DFT results

DFT (PBEsol) gives Nb substituting for Hf in Hf2Au [I4/mmm] (5.56% Nb) a density of states within about 0.4 eV of the Fermi energy of 0.532 states/eV per atom.
DFT (PBEsol) predicts that a Bi_Ti center (site 1 of 3) in NbTi3O8 [Pmm2, #25] (1 in 6) has a density of states within about 0.4 eV of the Fermi energy of 0.334 states/eV per atom.
DFT (PBEsol) predicts that Pd6GeSi2 [P31m, #157] has a density of states within about 0.4 eV of the Fermi energy of 0.216 states/eV per atom.
DFT (PBEsol) predicts that a W_Nb center (next to 2 C and 4 N) in Ti3Nb2CN4 [Cm, #8] (1 in 6) has a density of states within about 0.4 eV of the Fermi energy of 0.398 states/eV per atom.